First-principles data

| Formula | System | Functional | ¹⁴N Fermi contact hyperfine constant [MHz] | ¹⁴N anisotropic hyperfine constant b (A∥ = a + 2b) [MHz] | ¹⁴N NQCC [MHz] | Spin density integrated over the atom's Voronoi cell [electrons] |
|---|---|---|---|---|---|---|
| AlN | germanium–zirconium defect pair (Ge_Al–Zr_Al), charge -1, spin 1/2, about Cs symmetry, nucleus: N with 3 Al at 1.88 to 1.90 Å and 1 Ge at 1.98 Å, 4.09 Å from the atom with the most spin, mean of 2 alike | PBEsol on HSE06 geometries | 11.6 | 1.16 | 1.38 | 0.025 |